DFT results

According to PBE, KCaBr2I (Pmma, no. 51) has a formation energy of -1.9 eV/atom. Experiment gives GaP (F-43m) a formation enthalpy of -102.5 kJ/mol, or -0.5312 eV/atom (cubic, 298 K). At the MS2 level, zinc-blende gallium phosphide (F-43m, no. 216) shows a formation energy of -0.4 eV/atom. According to PET-OMat-S (machine-learned potential), MgBi2TiS6 (R3, no. 146) has a formation energy of -0.8 eV/atom. According to PBE, Co7Pd3 (P3m1) has a formation energy of 0.1 eV/atom. According to WC, wolframite-type scandium niobate (remark: doubtful: it includes the strain energy of another functional's geometry) has a formation energy of -3.3 eV/atom. When ZrS2 (hexagonal, P-3m1) is measured, the formation enthalpy is -577.4 kJ/mol, or -1.995 eV/atom (298 K). According to PET-MAD-S 1.6+D3(BJ) (machine-learned potential), zirconium disulfide (I41/amd, no. 141) has a formation energy of -1.8 eV/atom. According to MACE-MPA-0 (machine-learned potential), MgAl2NbO6 (R32) has a formation energy of -2.8 eV/atom. In experiments on CrP (Pnma), the formation enthalpy is -106.7 kJ/mol (298 K, relative to red phosphorus). According to PBEsol, MnP-type chromium phosphide has a formation energy of -0.6 eV/atom. At the PBE level, BiSe3 (P4/mmm, no. 123) shows a formation energy of 0.2 eV/atom. According to PET-MAD-S 1.6 (machine-learned potential), ScB2N3 (P3m1, no. 156) (remark: doubtful: it includes the strain energy of another functional's geometry) has a formation energy of -0.7 eV/atom. At the PET-MAD-S 1.6 (machine-learned potential) level, Cd5STe4 (R3m, no. 160) shows a formation energy of -0.6 eV/atom. At the SevenNet-0 (machine-learned potential) level, Ti2NbAlC2 (P3m1, no. 156) shows a formation energy of -0.8 eV/atom.